At the r2SCAN level, Sc/Mo co-substituted Pca2₁ Hf0.5Zr0.5O2 (Sc on 12.5% of cation sites, Mo on 6.25% of cation sites) (zero stress, single Hf13Zr13Sc4Mo2O64 SQS, homogeneous polarization switching via Pbcm, O ions crossing the cation planes) (remark: not checked against measurements) shows a transition-state energy for polarization switching, relative to the initial polar state of 172.4 meV per formula unit, an E_reversed − E_initial (dopants fixed in place) of 1.4 meV per formula unit and a half the switched polarization along c of 73.8 μC/cm².
At the rev-vdW-DF2 level, the reaction N2O* → NO* + N* on Pt(111) (remark: an earlier saddle may be higher) shows a breaking N–N bond length in the transition state of 1.92 Å, a modulus of the imaginary harmonic frequency of the transition structure on a rigid slab of 37 cm-1, a net atomic Bader charges summed over the adsorbate in the transition state of -0.48 e and a change in forward activation energy on including zero-point energy of -0.05 eV.
At the r2SCAN level, C diffusion along the Σ17 (410)[001] symmetric tilt grain boundary in fcc Cu (remark: this method missed its lab check) shows a relative energy of substitutional C, referenced to the most stable C state there of 0.80 eV and an E(C_i) − E(most stable C state there) of 0.00 eV.
According to LAK on r2SCAN geometries, an O atom (bonded to 1 Ga and 2 Zn; 2.76 Å from the defect) at an O vacancy holding two H (charge +2; as one H on metal and a hydroxyl; the missing O was bonded to 2 Ga and 2 Zn; nearest metals Ga at 1.7 Å, Ga at 2.3 Å, Zn at 2.4 Å, Zn at 2.5 Å and Ga at 3.5 Å) in amorphous Ga-Zn mixed oxide with a molar Ga-to-Zn ratio of 2:1 (remark: such values missed their lab check; a learned potential made the glass) has a C_Q(¹⁷O) of -4.34 MHz.
According to RPBE//rev-vdW-DF2, the reaction Rh(Me-amd)(CO)2* → Rh(CH3NC(CH3)NCH2)(CO)2* + H* on Rh(111) precovered with 5.1 C2H5 per nm² (1.57 nm² cell, Me-amd: N,N'-dimethylacetamidinate) has an ETS(covered) − ETS(clean), both relative to the gas phase of 3.81 eV.
According to r2SCAN+rVV10, an Al atom (in C2H6Al; bonded to 2 C, and to O of the surface) of reacted AlMe3 (split into C2H7AlO (with OH from the slab, with no bond to the surface) and CH3 (on Si)) on Si0.5Ge0.5(100) passivated with OH on the Si end and H on the Ge end of every dimer, switching sides from one dimer to the next in the row (at a coverage of 0.82/nm²) (remark: one random arrangement of the alloy; other products may be lower) has a min. Al-C bond distance of 1.95 Å, a d_max(Al–C) of 1.96 Å, an Al–O bond length to the surface of 1.74 Å and a vertical position with respect to the top non-H surface atom prior to adsorption of 1.3 Å.
At the r2SCAN level, an O atom (bonded to 1 In and 2 Ga; 3.21 Å from the defect) at interstitial H (charge +1; as a hydroxyl; nearest metals Ga at 2.4 Å, Ga at 2.4 Å, Ga at 3.0 Å, Ga at 3.1 Å and In at 3.4 Å) in amorphous In-Ga mixed oxide with a molar In-to-Ga ratio of 1:2 (remark: such values missed their lab check; a learned potential made the glass) shows a C_Q(¹⁷O) of 4.58 MHz and a quadrupolar asymmetry of 0.73.
According to TASK, P_Si near the interface of HfO2/SiO2 on Si-strained Si0.75Ge0.25(001) (7.3 Å deep in Si0.75Ge0.25, from interface 1 at its top (001) face bordering SiO2) (remark: one site in one model; shallow levels aren't counted) has a charge state stable throughout the band gap of Si0.75Ge0.25 of 1 e.
At the transition-state theory on r2SCAN+rVV10 level, the ligand transfer F* + SiCl2(CH3)2 → Cl* + SiFCl(CH3)2, which hands Cl to a top In atom (originally bonded to 3 O and 3 F) on fluorinated bixbyite In2O3(111), with 3.4 F per nm² (1.78 nm² cell) (remark: this method missed its lab check on barriers; the reagent may bind far more strongly at the surface's O) shows a log10 of the surface reaction rate constant in s⁻¹ at 150 °C, from the adsorbed state of 2.0, a log10 of the surface reaction rate constant in s⁻¹ at 250 °C, from the adsorbed state of 3.8 and a log10 of the surface reaction rate constant in s⁻¹ at 350 °C, from the adsorbed state of 5.0.
According to RPBE//rev-vdW-DF2, the reaction Ni(iPr-amd)2* → Ni(iPr-amd)* + iPr-amd* on Al/Ni-terminated NiAl(110) precovered with 3.0 C2H5 per nm² (1.64 nm² cell, iPr-amd: N,N'-diisopropylacetamidinate) (remark: the surface itself rearranges; DFT didn't follow the whole path; the reactant is unbound in this method, so this means little) has an activation energy from the adsorbed reactant of 0.24 eV.
According to RPBE on r2SCAN geometries, vacancy-mediated migration of beryllium in RhSi (Pnma, orthorhombic) (substitutional on the Si site, paired with a Si vacancy, b < a < c setting) (remark: not checked against measurements; activation energies built on it missed their lab check) has a migration barrier Em (∥ [010]) of 0.74 eV, an upper limit on the migration energy for diffusion in all three dimensions of 1.57 eV and a maximum saddle-point energy of the dopant-moving jumps, with the lowest dopant–vacancy pair as zero of 0.74 eV.
At the r2SCAN level, Ti on Al's site in a stack of amorphous Al2O3 between TiN(001) electrodes with 5.2 more O per nm² (9.4 Å from the electrode's outer plane at interface 1, in the amorphous Al2O3, at a site bonded to 4 O, 8.6×10¹³ per cm²) (remark: one site in one model; includes a wider rearrangement of the stack; a lone defect's would differ; not checked against measurements) shows a formation energy at the electrode's Fermi level (against hcp Ti and fcc Al) of 0.32 eV.
According to ωB97M-V/SMD//B3LYP-D4, the breaking of the Zr-O bond in a cluster model of ZrO2, Zr(OH)3-OZr(OH)3, on reaction with HF2⁻ in the aqueous phase (3 added explicit waters, c(etchant) = 1 mol/L, via initial addition of the new group to the metal) (remark: this method missed its lab check; includes the metal's uptake of water; the metal may hold too few waters; forms with a further bridge, which can be much lower, were left out) has a G(product complex) − G(separated reactants) at 25 °C of -136.6 kJ mol⁻¹.
At the TASK level, nitrogen on the oxygen site near the Al2O3/GaN(0001) interface (Al2O3/GaN interface #1 (Ga-polar, (0001)), 2.7 Å on the amorphous Al2O3 side, bonded to 3 Al) (remark: one site in one model; includes a wider rearrangement of the stack; not converged with the cell's size; the same calculation in HSE06 missed its lab check) shows an effective electron correlation energy, U_eff, of the defect in charge state 0 of 1.41 eV.
According to HSE06 ΔSCF, an O atom (bonded to 3 Al at 1.76 to 2.08 Å; 2.8 Å from the defect's centre; 5.1 Å into the amorphous Al2O3 from the interface at the Ga face (0001) of Al0.25Ga0.75N) at an O vacancy (charge 0; 3.6 Å into the amorphous Al2O3 from the interface at the Ga face (0001) of Al0.25Ga0.75N) in a stack of Al2O3/Al0.25Ga0.75N(0001) interface (remark: atoms' shifts narrowly missed their lab check; one small model of the interface; the glass has partly ordered) has a ΔBE(O 1s) vs. the interior mean of defect-free amorphous Al2O3 of -0.72 eV.
At the TASK on r2SCAN geometries level, InAlP2 (P-4m2) with S on 6.25% of the P sites (1.4×10²¹ cm⁻³) (ordered alloy, periodic array of neutral dopants, at the undoped r2SCAN lattice, no spin-orbit coupling) (remark: the same calculation in HSE06 missed its lab check) shows a rigid-band optical mass m*_opt along c of the undoped crystal at matched electron density of 0.381 m_0 and a basal-plane (⊥ c) electron conductivity mass of the pristine host under equivalent rigid-band n-type doping of 0.504 m_0.